{"formula": "β-Si3N4(10-10) with 4.5 NH2/nm² and 4.5 NH/nm²", "case": "band of the N-H stretch of NH bonded to two Si (6 modes per cell), lateral cell size 1.3 nm²", "xc": "r²SCAN+rVV10", "mean length of the stretching bonds [Å]": 1.013, "Cartesian force constant between the bond's two atoms (along the bond) [eV/Å²]": 41.0}
{"formula": "amorphous SiO2 with 4.1 OH per nm², carrying the product of O-H* + Ru(dmpd)2 → O-Ru(dmpd)* + Hdmpd", "case": "reaction Ru(dmpd)* + H2 → RuH* + Hdmpd, lateral cell area: 1.45 nm²", "xc": "r²SCAN+rVV10", "remark": "not checked against measurements; a spin crossing wasn't calculated; one patch of a glass that a learned potential made; the precursor's own reaction is doubtful; the slab has a lower form", "activation barrier (from the adsorbed state) [eV]": 0.36, "transition-state energy (relative to the separated reactants) [eV]": -0.25}
{"formula": "underdense amorphous InGaZnO4 of density 5.53 g/cm³", "case": "O atom (bonded to 3 In and 1 Ga; to 2 In and 1 Ga without the defect; 2.46 Å from the defect) at an O vacancy (charge 0; the missing O was bonded to 1 In and 2 Ga; nearest metals Ga at 1.5 Å, In at 1.7 Å, Ga at 2.5 Å, Zn at 3.3 Å and In at 3.4 Å)", "xc": "LAK on r²SCAN geometries", "remark": "such values missed their lab check; a learned potential made the glass", "quadrupole coupling C_Q of ¹⁷O [MHz]": -2.18}
{"formula": "amorphous indium gallium zinc oxide with an atomic ratio of In:Ga:Zn = 1:1:2", "case": "O atom (bonded to 1 In, 1 Ga and 2 Zn; 3.41 Å from the defect) at interstitial H (charge -1; as a hydroxyl; nearest metals Zn at 2.5 Å, Zn at 2.5 Å, Zn at 2.6 Å, Ga at 2.7 Å and In at 2.8 Å)", "xc": "LAK on r²SCAN geometries", "remark": "such values missed their lab check; a learned potential made the glass; metals trap two of the electrons, and in HSE06 such forms are almost never as stable as charge +1; includes a lasting rearrangement of the glass", "quadrupole coupling C_Q of ¹⁷O [MHz]": 3.60}
{"formula": "an isolated pair of neutral C and Pd atoms", "case": "lowest electronic state found, relative to the separate atoms", "xc": "scalar-relativistic MP2", "remark": "not checked against measurements", "interaction energy (1 Å apart) [eV]": 28.81, "interaction energy (1.1 Å apart) [eV]": 14.40, "interaction energy (1.2 Å apart) [eV]": 5.800, "interaction energy (1.3 Å apart) [eV]": 0.596, "interaction energy (1.4 Å apart) [eV]": -2.436, "interaction energy (1.5 Å apart) [eV]": -3.919}
{"formula": "amorphous Ga2O3", "case": "one H2 molecule", "xc": "r²SCAN on r²SCAN+rVV10 geometries", "remark": "not checked against measurements; a learned potential made the glass; for the intact gas, which may also react with the glass; in some cells a lower site may be missing", "barrier to diffusion (highest point of the easiest path through the glass, relative to the lowest site, median over 5 cells) [eV]": 1.81}
{"formula": "Rh(111) with one atom added on the surface", "case": "reaction Rh(hfac)2* → Rh(hfac)2(g) at the added Rh atom (originally bonded to 3 Rh), lateral cell area of 1.55 nm²", "xc": "RPBE//r²SCAN+rVV10", "remark": "not checked against measurements; crowded by its periodic images; its electronic state is in doubt; r2SCAN+rVV10's magnetism here may be an artefact", "desorption energy of the etch product [eV]": -0.40}
{"formula": "elementary step SiH(CH3)3* + * → SiH(CH3)2* + CH3* on W(110)", "xc": "harmonic transition-state theory on optB88-vdW//rev-vdW-DF2", "remark": "the same calculation in rev-vdW-DF2 missed its lab check on barriers; the path may rise further; it probably has a faster way to split; only an estimate, as no saddle converged; a reactant or product has no intact minimum", "log10 of the backward rate constant in s⁻¹ (300 °C, per site at unit coverages)": 3.8}
{"formula": "baddeleyite-type (P21/c) Hf0.5Zr0.5O2 with Al substituting 6.25% of the cations, dopant-compensating vacancies on 1.56% of the O sites and additional uncompensated vacancies on 3.12% of the O sites", "case": "no applied stress, one SQS realization with cell contents Hf15Zr15Al2O61", "xc": "HSE06 on r²SCAN+rVV10 geometries", "remark": "not checked against measurements", "highest filled level relative to the polar Pca21 phase's (aligned at the anions) [eV]": 0.36, "lowest empty level relative to the polar Pca21 phase's (aligned at the anions) [eV]": -0.11}
{"formula": "Au", "sg": "Fm-3m", "case": "slip by 1/2[1-10] on (111)", "xc": "LDA on r²SCAN geometries", "remark": "not checked against measurements", "unstable stacking fault energy (also relaxed sideways) [mJ/m²]": 91.8}
{"formula": "the reaction CH3CH2CH2C* → CH3CH2CHC* + H* on Sc/Si-terminated ScSi(010) (axes c < a < b)", "xc": "rev-vdW-DF2", "remark": "not checked against measurements; the program warned about an electronic state", "reaction energy (each species adsorbed separately) [eV]": -0.02}
{"formula": "CsCl-type NiAl(110)/15.5 O atoms per nm²/CsCl-type NiAl(110) junction", "case": "layers listed bottom to top, close-packed directions aligned", "xc": "LAK + Landauer transport", "remark": "the same calculation in r2SCAN missed its lab check on sharp joins of pure metals; an idealized interface; a lower structure may exist", "specific resistance [fΩ m²]": 9.97, "mean electron reflection probability [%]": 91.1, "Landauer conductance per area [×10¹⁵ S/m²]": 0.09142}